Relaxed structures from a DFT study of these cases:
- N on O's site with added H near the interface of amorphous Al2O3 on ZnO(11-20)
- N on O's site near the interface of amorphous Al2O3 on ZnO(11-20)

They can include metastable forms and reference structures, such as a clean host or a free molecule. Learned potentials proposed many of the starting structures, and made any amorphous part.

A periodic cell (Al50NO138Zn64, charge +4, net moment 1 μB), relaxed in r2SCAN:
253
Lattice="11.2082 0 0 0 10.4233 0 0 0 24.4161" pbc="T T T"
Zn 7.534 2.594 0.296
O 9.649 1.96 0.54
O 7.656 4.582 0.498
O 3.925 7.142 0.517
Zn 3.841 5.146 0.599
O 7.603 10.069 0.568
Zn 9.564 10.405 0.55
Zn 1.943 7.846 0.675
O 3.819 2.039 0.845
Zn 1.933 2.599 0.827
O 1.916 4.612 0.78
O 9.509 7.267 0.775
Zn 7.686 7.971 0.792
O 1.988 9.755 0.78
Zn 3.729 0.03 0.902
Zn 9.41 5.263 0.886
Zn 6.709 5.18 2.108
O 6.767 2.107 2.156
O 4.815 4.647 2.245
Zn 4.848 7.796 2.203
Zn 6.733 0.137 2.261
Zn 10.391 2.586 2.261
O 6.716 7.166 2.282
O 4.902 9.79 2.308
O 10.367 9.831 2.276
Zn 1.048 10.396 2.312
O 1.047 1.959 2.4
Zn 4.9 2.68 2.37
O 10.44 4.573 2.372
Zn 1.08 5.261 2.449
O 1.126 7.21 2.406
Zn 10.499 7.87 2.369
Zn 7.659 2.674 3.811
O 7.619 4.645 3.834
Zn 3.911 0.001 3.901
Zn 9.501 0.018 3.92
O 3.938 1.984 3.933
O 9.498 1.994 3.919
Zn 3.927 5.244 3.895
O 3.957 7.221 3.883
Zn 7.638 7.825 3.858
O 7.628 9.809 3.863
Zn 2.055 2.586 3.965
O 2.082 4.565 3.979
Zn 9.495 5.229 3.968
O 9.507 7.211 3.961
Zn 2.093 7.858 3.961
O 2.041 9.825 3.963
Zn 6.693 0.067 5.429
O 6.73 2.033 5.475
Zn 10.472 2.611 5.508
Zn 4.851 2.653 5.529
O 4.862 4.628 5.54
Zn 6.722 5.237 5.464
Zn 4.856 7.85 5.505
Zn 10.527 7.809 5.519
O 4.856 9.818 5.534
Zn 1.094 0.006 5.557
O 1.12 1.979 5.599
O 10.463 4.59 5.561
Zn 1.138 5.184 5.58
O 1.156 7.167 5.578
O 6.731 7.222 5.554
O 10.429 9.785 5.557
Zn 7.88 7.997 6.841
Zn 7.73 2.612 7.035
Zn 3.854 0.036 7.081
O 7.679 4.615 7.104
O 7.645 9.88 7.106
Zn 9.575 0.006 7.2
O 3.933 2 7.152
O 9.555 1.965 7.162
Zn 2.039 2.599 7.215
O 2.081 4.575 7.205
Zn 3.928 5.224 7.152
Zn 9.573 5.193 7.194
O 3.971 7.211 7.171
O 9.556 7.184 7.186
Zn 2.044 7.792 7.189
O 2.029 9.768 7.18
Zn 6.61 0.21 8.565
Zn 6.747 4.746 8.746
O 4.841 9.861 8.727
O 6.773 2.145 8.782
Zn 10.503 2.486 8.795
Zn 4.79 2.607 8.779
O 10.503 4.463 8.765
O 4.853 4.607 8.809
Zn 1.157 5.149 8.836
O 1.19 7.135 8.845
Zn 10.524 7.771 8.796
Zn 4.528 7.975 8.823
O 10.44 9.747 8.847
Zn 1.13 10.372 8.819
O 1.172 1.926 8.867
O 7.312 8.422 9.828
N 7.6 9.606 10.132
Zn 3.866 0.002 10.392
O 9.562 1.829 10.441
O 3.981 1.965 10.406
O 7.678 4.758 10.408
O 9.771 6.95 10.386
O 4.007 7.131 10.434
O 2.048 9.688 10.395
Zn 2.088 2.541 10.519
Zn 7.74 2.554 10.469
O 2.051 4.534 10.474
Zn 9.732 4.933 10.468
Zn 3.912 5.148 10.46
Zn 2.076 7.725 10.503
Zn 9.677 10.271 10.576
Zn 7.999 6.874 11.058
O 4.847 9.708 11.91
O 6.777 1.801 12.038
Zn 10.655 2.298 12.07
Zn 4.851 2.472 12.11
O 10.566 4.268 12.09
O 4.806 4.486 12.131
Zn 10.549 7.582 12.096
Zn 4.88 7.728 12.137
O 1.323 1.752 12.165
Zn 1.171 5.053 12.208
O 1.246 7.1 12.234
O 10.534 9.559 12.188
Zn 1.21 10.217 12.164
Zn 6.654 4.985 12.276
Zn 6.634 10.222 12.414
O 6.673 6.973 12.466
O 9.164 6.432 13.003
O 8.047 4.047 13.08
O 8.092 9.21 13.054
O 2.624 9.364 13.24
O 9.295 1.475 13.402
O 3.72 1.592 13.406
Al 7.763 2.39 13.449
O 2.398 4.164 13.448
O 3.715 6.775 13.428
Al 9.675 4.778 13.642
Al 2.234 7.719 13.636
Al 4.079 10.301 13.552
Al 3.926 5.03 13.667
Al 7.977 7.564 13.742
Al 2.166 2.36 13.856
Al 9.541 9.893 13.932
O 5.62 10.005 14.316
O 0.516 2.838 14.365
O 0.102 5.562 14.375
O 11.054 0.185 14.623
O 6.724 1.994 14.795
O 9.667 8.187 14.788
Al 10.356 1.888 14.863
O 4.883 4.229 14.893
O 9.475 3.67 15.093
O 1.228 8.108 15.091
Al 10.992 7.082 15.215
Al 1.236 4.354 15.28
O 7.394 7.198 15.348
Al 6.773 0.281 15.408
O 8.523 10.416 15.487
O 2.436 0.376 15.635
O 2.705 5.55 15.713
Al 0.984 9.852 15.738
O 2.48 2.972 15.756
Al 6.075 3.186 15.939
Al 3.715 4.15 16.309
O 4.88 7.724 16.323
O 6.835 4.787 16.352
Al 6.166 6.448 16.487
O 10.138 1.787 16.622
Al 8.696 7.533 16.564
O 10.216 6.606 16.715
Al 10.01 3.544 16.789
Al 3.132 1.484 16.861
O 0.368 4.373 16.889
O 4.599 2.682 16.951
Al 3.393 6.768 16.998
O 6.276 10.415 17.047
Al 9.442 0.146 17.093
O 11.122 9.745 17.231
O 7.201 2.573 17.314
O 4.579 5.422 17.449
Al 4.984 9.094 17.647
O 1.702 6.861 17.739
O 8.783 8.876 17.727
O 3.874 0.033 17.836
O 7.33 6.848 17.834
Al 7.436 4.248 17.892
Al 0.179 5.934 18.014
O 9.165 4.346 18.153
Al 6.961 1.133 18.267
O 2.114 1.596 18.414
O 3.878 7.868 18.475
O 8.649 0.751 18.643
O 2.769 4.173 18.774
Al 7.609 8.226 18.926
Al 11.057 9.059 18.901
Al 4.494 4.498 19.007
Al 1.31 3.062 19.066
Al 2.794 0.143 19.206
O 6.252 4.141 19.205
O 10.651 7.324 19.167
Al 2.335 7.682 19.184
O 6.135 9.178 19.167
O 10.837 2.425 19.329
O 1.591 9.261 19.348
O 0.378 4.778 19.426
Al 9.963 3.968 19.761
O 6.241 1.472 19.948
Al 9.675 1.313 20.076
O 10.362 10.022 20.258
O 8.605 2.795 20.365
Al 6.907 3.116 20.534
O 2.134 6.644 20.502
O 8.123 7.714 20.532
Al 5.683 10.263 20.504
Al 2.293 4.82 20.645
O 4.159 4.742 20.739
Al 9.77 6.93 20.677
O 3.886 10.263 20.66
O 1.784 3.049 20.829
O 9.439 5.197 20.953
O 6.812 4.435 21.757
O 10.989 7.578 21.805
O 6.649 9.64 21.849
O 1.412 0.199 22.024
O 10.276 1.438 21.983
Al 10.892 10.167 21.986
Al 5.212 5.096 22.085
O 5.429 6.85 22.149
Al 7.095 7.766 22.131
Al 1.718 1.99 22.183
Al 1.538 7.04 22.157
Al 3.123 10.083 22.343
O 1.842 5.242 22.37
Al 8.502 4.896 22.503
O 2.844 8.235 22.612
O 3.363 1.557 22.684
O 8.541 6.747 22.82
O 8.485 3.096 22.955
Al 10.207 2.633 23.371
Al 4.553 7.9 23.413
O 10.182 9.373 23.418
O 0.86 2.773 23.542
O 4.625 4.154 23.489
Al 10.218 7.566 23.512
O 10.303 4.579 23.608
O 4.513 9.767 23.553
Al 6.36 10.14 23.599
O 6.125 1.536 23.656
Al 4.571 2.376 23.663
Al 0.87 4.89 23.759
O 6.402 8.227 23.82
O 0.688 6.814 23.933

A periodic cell (Al50NO138Zn64, charge +4, net moment 1 μB), relaxed in r2SCAN:
253
Lattice="11.2082 0 0 0 10.4233 0 0 0 24.4161" pbc="T T T"
Zn 7.521 2.648 0.281
O 3.905 7.175 0.499
O 9.624 1.827 0.55
Zn 3.796 5.176 0.567
O 7.549 10.085 0.575
Zn 9.534 10.268 0.577
Zn 1.858 2.632 0.747
O 1.839 4.625 0.742
O 7.58 4.58 0.657
Zn 1.959 7.929 0.739
O 3.775 2.11 0.818
O 9.442 7.307 0.839
Zn 7.617 7.976 0.79
O 1.983 9.829 0.795
Zn 3.726 0.102 0.896
Zn 9.309 5.3 0.963
O 6.714 2.111 2.17
Zn 10.339 2.564 2.241
O 4.731 4.674 2.24
Zn 6.625 5.207 2.202
Zn 4.802 7.819 2.21
Zn 1.013 0.004 2.323
Zn 6.7 0.152 2.272
O 1.018 1.99 2.347
O 6.664 7.19 2.308
O 4.862 9.81 2.3
O 10.357 9.818 2.322
Zn 4.859 2.705 2.363
O 10.402 4.554 2.379
O 1.107 7.209 2.417
Zn 10.474 7.861 2.409
Zn 1.037 5.256 2.452
Zn 7.613 2.674 3.815
Zn 3.877 0.013 3.895
Zn 9.462 0.019 3.942
O 3.898 1.997 3.924
O 9.458 1.994 3.914
Zn 2.015 2.59 3.936
O 7.574 4.647 3.884
Zn 3.876 5.256 3.916
O 3.923 7.232 3.893
Zn 7.61 7.825 3.88
O 7.597 9.808 3.863
O 2.037 4.569 3.978
Zn 9.458 5.211 3.985
O 9.473 7.193 3.989
Zn 2.059 7.865 3.982
O 2.007 9.832 3.958
Zn 6.66 0.063 5.433
O 6.692 2.03 5.482
Zn 10.436 2.604 5.505
Zn 4.815 2.655 5.527
O 4.82 4.632 5.549
Zn 6.683 5.238 5.513
Zn 4.825 7.845 5.529
Zn 10.494 7.799 5.544
O 4.824 9.813 5.507
Zn 1.056 0.002 5.556
O 1.086 1.976 5.574
O 10.432 4.581 5.575
Zn 1.105 5.179 5.591
O 1.127 7.161 5.588
O 6.702 7.221 5.577
O 10.397 9.775 5.567
Zn 7.848 7.992 6.874
Zn 7.698 2.588 7.043
Zn 3.819 0.026 7.053
O 3.9 1.992 7.146
O 7.651 4.593 7.131
O 7.624 9.884 7.093
O 9.529 1.954 7.161
Zn 2.011 2.592 7.191
O 2.056 4.565 7.206
Zn 3.907 5.217 7.187
Zn 9.542 5.178 7.21
O 3.958 7.201 7.199
O 9.525 7.169 7.204
Zn 2.038 7.777 7.194
O 1.996 9.753 7.162
Zn 9.552 10.417 7.216
Zn 6.568 0.169 8.574
O 4.801 9.851 8.658
O 1.151 1.907 8.846
O 6.749 2.107 8.791
Zn 4.76 2.55 8.79
Zn 10.483 2.471 8.788
O 10.487 4.447 8.773
O 4.825 4.548 8.827
Zn 6.714 4.706 8.771
Zn 1.144 5.135 8.844
O 1.164 7.118 8.839
Zn 10.504 7.752 8.806
Zn 1.133 10.352 8.816
Zn 4.522 7.978 8.874
O 10.443 9.731 8.851
O 7.422 8.325 9.66
N 7.682 9.498 9.999
O 9.544 1.804 10.437
O 3.971 1.929 10.441
O 7.667 4.738 10.419
O 9.772 6.929 10.41
O 3.967 7.039 10.417
O 2.056 9.677 10.395
Zn 3.902 10.38 10.446
Zn 2.086 2.52 10.473
Zn 7.708 2.498 10.471
O 2.034 4.506 10.48
Zn 9.719 4.91 10.477
Zn 3.913 5.078 10.505
Zn 2.086 7.706 10.471
Zn 9.68 10.246 10.583
Zn 7.975 6.837 11.025
O 5.153 9.455 11.496
Zn 10.634 2.3 12.041
O 1.308 1.765 12.137
O 6.771 1.783 12.064
O 10.578 4.269 12.095
Zn 10.554 7.581 12.099
Zn 4.885 7.691 12.121
Zn 4.845 2.403 12.159
O 4.803 4.436 12.195
Zn 1.173 5.081 12.198
O 1.265 7.122 12.225
O 10.544 9.56 12.208
Zn 1.251 10.214 12.152
Zn 6.651 4.941 12.297
O 6.706 6.924 12.468
Zn 6.501 10.195 12.522
O 8.079 4.034 13.086
O 9.208 6.443 13.055
O 8.059 9.241 13.123
O 2.74 9.373 13.199
O 9.328 1.471 13.41
Al 7.785 2.376 13.442
O 3.751 6.761 13.447
O 3.659 1.607 13.465
O 2.397 4.211 13.462
Al 2.291 7.729 13.588
Al 2.127 2.447 13.737
Al 9.699 4.777 13.655
Al 7.968 7.557 13.721
Al 3.946 5.023 13.756
Al 9.565 9.902 13.938
Al 3.784 0.002 14.17
O 0.524 2.863 14.354
O 0.143 5.551 14.381
O 5.5 10.081 14.359
O 11.131 0.207 14.614
O 6.762 1.995 14.799
O 9.726 8.225 14.822
Al 10.381 1.901 14.865
O 4.886 4.223 14.979
O 9.502 3.67 15.108
O 1.285 8.102 15.053
Al 11.032 7.08 15.188
Al 1.279 4.347 15.291
O 7.427 7.216 15.344
Al 6.79 0.283 15.398
O 8.56 0.023 15.495
O 2.64 0.201 15.607
O 2.747 5.504 15.746
Al 1.027 9.81 15.709
O 2.486 2.89 15.768
Al 6.108 3.206 15.934
O 4.915 7.742 16.314
O 6.916 4.796 16.357
Al 3.675 4.079 16.477
Al 6.208 6.444 16.495
Al 8.753 7.552 16.537
O 10.204 1.792 16.633
O 10.274 6.606 16.699
Al 10.043 3.548 16.791
Al 3.204 1.467 16.88
O 4.677 2.575 16.903
O 0.412 4.356 16.91
Al 3.46 6.754 16.99
O 6.327 10.4 17.045
Al 9.491 0.158 17.088
O 11.201 9.748 17.19
O 7.259 2.587 17.317
O 4.693 5.461 17.452
O 1.771 6.845 17.741
O 8.884 8.884 17.724
Al 5.038 9.081 17.663
O 7.379 6.898 17.818
O 3.923 0.016 17.853
Al 7.497 4.25 17.904
Al 0.236 5.929 17.998
O 9.241 4.362 18.173
Al 6.995 1.146 18.257
O 2.101 1.518 18.36
O 2.939 4.002 18.396
O 3.944 7.851 18.493
O 8.683 0.755 18.631
Al 11.104 9.023 18.838
Al 7.663 8.274 18.904
Al 1.402 3.046 18.986
Al 4.545 4.522 18.989
O 10.716 7.288 19.141
Al 2.818 0.121 19.204
O 6.299 4.156 19.218
Al 2.397 7.674 19.184
O 6.177 9.205 19.174
O 1.632 9.236 19.322
O 10.922 2.417 19.4
O 0.55 4.763 19.435
Al 10.039 3.959 19.78
O 6.286 1.493 19.943
Al 9.708 1.27 20.074
O 10.397 9.957 20.175
O 8.669 2.808 20.34
Al 6.977 3.128 20.546
O 2.139 6.685 20.526
O 8.161 7.764 20.504
Al 5.701 10.299 20.498
Al 9.798 6.988 20.646
O 4.087 4.795 20.671
Al 2.192 4.879 20.714
O 3.901 10.318 20.665
O 1.919 3.068 20.753
O 9.527 5.246 20.923
O 6.834 4.429 21.776
O 11.001 7.683 21.788
O 6.646 9.674 21.849
Al 10.872 9.947 21.943
O 1.366 0.218 21.991
O 10.107 1.187 21.953
Al 5.212 5.121 22.022
Al 1.673 2.023 22.124
O 5.415 6.878 22.107
Al 7.076 7.809 22.106
Al 1.55 7.131 22.178
Al 3.105 10.14 22.339
O 1.753 5.292 22.384
Al 8.613 4.986 22.496
O 2.873 8.302 22.57
O 3.291 1.603 22.706
O 8.462 6.817 22.786
O 8.692 3.271 23.031
Al 10.116 2.292 23.324
O 0.66 2.817 23.411
O 4.572 4.203 23.427
Al 4.545 7.942 23.394
O 10.16 9.276 23.454
O 6.115 1.598 23.62
Al 4.545 2.428 23.639
O 10.229 5.24 23.615
Al 10.185 7.43 23.556
O 4.498 9.831 23.554
Al 6.339 10.181 23.596
Al 0.777 5.06 23.786
O 6.357 8.256 23.805
O 0.792 6.976 23.938

A periodic cell (Al50NO138Zn64, charge +2, net moment 1 μB), relaxed in r2SCAN:
253
Lattice="11.2082 0 0 0 10.4233 0 0 0 24.4161" pbc="T T T"
Zn 7.517 2.733 0.231
O 3.901 7.192 0.496
O 9.666 1.797 0.557
Zn 3.797 5.191 0.591
O 7.542 10.093 0.576
Zn 9.532 10.261 0.584
O 7.528 4.639 0.675
O 3.76 2.133 0.819
Zn 1.833 2.648 0.75
O 1.831 4.647 0.758
O 9.432 7.328 0.844
Zn 1.966 7.958 0.783
Zn 7.6 7.981 0.814
O 1.968 9.861 0.774
Zn 3.712 0.126 0.911
Zn 9.268 5.3 0.965
O 6.696 2.126 2.178
Zn 10.317 2.563 2.246
Zn 6.606 5.228 2.229
Zn 4.787 7.836 2.232
Zn 0.998 0.02 2.319
Zn 6.693 0.174 2.272
O 4.696 4.684 2.263
O 6.638 7.223 2.324
O 4.847 9.827 2.3
O 10.351 9.816 2.336
O 1.011 2.007 2.358
Zn 4.851 2.72 2.378
O 10.379 4.559 2.379
O 1.088 7.213 2.426
Zn 10.45 7.861 2.431
Zn 1.011 5.261 2.475
Zn 7.591 2.664 3.835
Zn 3.861 0.01 3.901
O 3.874 1.995 3.928
O 9.447 1.994 3.924
O 7.559 4.632 3.907
Zn 3.845 5.262 3.936
O 3.875 7.236 3.884
Zn 7.585 7.836 3.906
O 7.579 9.82 3.853
Zn 9.441 0.016 3.952
Zn 1.994 2.598 3.956
O 2 4.575 4.006
Zn 9.432 5.206 3.998
O 9.45 7.188 3.999
Zn 2.016 7.868 4.011
O 1.987 9.837 3.955
Zn 1.027 0.006 5.548
Zn 6.651 0.049 5.451
O 6.683 2.023 5.51
Zn 4.805 2.627 5.536
Zn 10.395 2.595 5.534
O 4.788 4.6 5.546
Zn 6.662 5.194 5.538
O 6.654 7.175 5.53
Zn 4.794 7.821 5.527
O 4.803 9.796 5.503
O 1.06 1.98 5.591
O 10.398 4.571 5.599
Zn 1.064 5.184 5.619
O 1.067 7.163 5.6
Zn 10.425 7.806 5.582
O 10.38 9.785 5.579
Zn 7.711 7.875 6.966
O 7.634 9.821 7.026
Zn 3.8 0.019 7.051
Zn 7.618 2.548 7.15
O 3.863 7.136 7.144
O 3.887 1.991 7.167
O 9.5 1.964 7.201
Zn 2.004 2.581 7.203
O 2.011 4.553 7.237
O 7.606 4.562 7.177
Zn 3.884 5.157 7.195
Zn 9.494 5.156 7.234
O 9.493 7.147 7.223
Zn 1.991 7.768 7.208
O 1.958 9.746 7.151
Zn 9.492 10.414 7.218
O 4.683 9.777 8.638
O 6.67 7.385 8.706
Zn 6.594 10.226 8.667
O 6.747 1.777 8.801
Zn 4.885 2.506 8.774
Zn 10.466 2.537 8.797
O 4.878 4.518 8.809
Zn 6.724 5.128 8.8
Zn 10.428 7.727 8.835
Zn 4.628 7.84 8.781
Zn 1.133 10.344 8.799
O 1.121 1.901 8.86
O 10.44 4.507 8.854
Zn 1.107 5.141 8.874
O 1.105 7.128 8.874
O 10.41 9.721 8.872
N 7.122 8.453 9.517
O 4.002 1.906 10.426
Zn 7.689 2.443 10.378
Zn 2.13 2.502 10.441
O 7.658 4.464 10.353
O 3.96 7.02 10.412
Zn 2.118 7.718 10.444
O 2.045 9.692 10.41
Zn 3.939 10.337 10.394
O 9.582 1.797 10.46
O 2.063 4.487 10.473
Zn 9.551 5.033 10.53
Zn 3.949 5.054 10.462
O 9.643 7.035 10.505
Zn 9.995 10.34 10.628
Zn 7.904 7.696 11.071
O 5.216 9.448 11.491
Zn 10.663 2.377 12.029
O 1.332 1.782 12.135
O 6.808 1.755 12.07
Zn 4.888 2.401 12.114
O 10.59 4.331 12.086
Zn 6.808 5.003 12.086
Zn 10.6 7.539 12.128
Zn 4.912 7.668 12.077
O 4.912 4.436 12.15
Zn 1.215 5.073 12.181
O 1.306 7.114 12.231
Zn 1.333 10.23 12.184
O 10.625 9.543 12.262
O 6.773 6.937 12.471
Zn 6.508 10.225 12.565
O 8.124 9.179 13.017
O 8.111 4.07 13.108
O 9.313 6.462 13.217
O 2.797 9.356 13.218
O 9.358 1.487 13.409
Al 7.812 2.406 13.417
O 2.475 4.219 13.437
O 3.803 6.747 13.449
O 3.695 1.61 13.459
Al 2.334 7.707 13.593
Al 2.167 2.47 13.713
Al 9.742 4.774 13.678
Al 4.051 5.002 13.67
Al 7.99 7.517 13.745
Al 9.599 9.908 13.932
Al 3.814 0.012 14.18
O 0.569 2.88 14.351
O 0.216 5.537 14.409
O 5.537 10.102 14.377
O 11.157 0.224 14.627
O 6.792 2.031 14.792
Al 10.418 1.919 14.858
O 9.75 8.281 14.891
O 4.908 4.252 14.984
O 1.299 8.102 15.041
O 9.549 3.671 15.125
Al 11.034 7.076 15.163
Al 1.319 4.356 15.323
Al 6.804 0.337 15.42
O 7.434 7.249 15.368
O 8.559 0.032 15.468
O 2.664 0.206 15.612
Al 1.046 9.806 15.71
O 2.519 2.902 15.772
O 2.747 5.515 15.804
Al 6.139 3.238 15.928
O 4.924 7.762 16.332
O 6.939 4.819 16.371
Al 3.707 4.1 16.474
Al 6.221 6.464 16.517
Al 8.784 7.57 16.536
O 10.222 1.786 16.626
O 10.293 6.599 16.689
Al 10.069 3.54 16.812
Al 3.225 1.487 16.882
O 4.71 2.588 16.893
O 0.442 4.338 16.943
Al 3.466 6.762 17.01
O 6.342 0.011 17.06
Al 9.506 0.156 17.076
O 0.013 9.749 17.193
O 7.291 2.606 17.312
O 4.72 5.483 17.468
O 8.895 8.897 17.717
Al 5.05 9.098 17.677
O 1.776 6.87 17.764
O 7.395 6.911 17.834
O 3.935 0.032 17.859
Al 7.521 4.264 17.918
Al 0.244 5.941 18.008
O 9.267 4.389 18.168
Al 7.024 1.175 18.27
O 2.118 1.538 18.36
O 2.969 4.007 18.393
O 3.956 7.866 18.509
O 8.705 0.755 18.617
Al 11.118 9.03 18.844
Al 7.68 8.293 18.907
Al 1.417 3.073 18.982
Al 4.562 4.536 19.002
O 10.712 7.298 19.143
Al 2.829 0.143 19.213
O 6.313 4.162 19.222
Al 2.41 7.692 19.204
O 6.188 9.217 19.178
O 1.646 9.255 19.327
O 10.938 2.436 19.383
O 0.569 4.783 19.448
Al 10.044 3.97 19.786
O 6.303 1.505 19.946
Al 9.722 1.289 20.067
O 10.409 9.969 20.169
O 8.674 2.817 20.276
O 2.15 6.698 20.538
O 8.172 7.791 20.505
Al 5.715 10.315 20.505
Al 7.003 3.142 20.566
O 4.092 4.81 20.678
Al 2.195 4.894 20.737
Al 9.798 7 20.664
O 3.914 10.341 20.666
O 1.925 3.081 20.756
O 9.532 5.257 20.92
O 6.831 4.434 21.783
O 11.017 7.696 21.784
O 10.12 1.199 21.938
O 6.653 9.689 21.854
Al 10.874 9.957 21.946
O 1.374 0.227 21.982
Al 5.219 5.13 22.036
Al 1.667 2.036 22.131
O 5.418 6.889 22.104
Al 7.081 7.82 22.118
Al 1.563 7.159 22.192
Al 3.113 10.161 22.348
O 1.76 5.313 22.4
Al 8.645 4.981 22.521
O 2.895 8.326 22.55
O 3.292 1.619 22.701
O 8.467 6.827 22.767
O 8.747 3.312 23.047
Al 10.102 2.302 23.33
O 0.662 2.82 23.413
O 4.559 4.22 23.432
Al 4.551 7.959 23.401
O 10.152 9.275 23.444
O 6.109 1.618 23.607
Al 4.54 2.444 23.648
O 10.252 5.342 23.619
Al 10.19 7.421 23.571
O 4.503 9.85 23.562
Al 6.343 10.201 23.607
Al 0.787 5.122 23.811
O 6.359 8.266 23.802
O 0.828 7.027 23.941
